Formula; Symmetry; Functional; Calculated Eg (direct) [eV]
PZT 50/50 (Pb2ZrTiO6); #107; HSE06; 3.87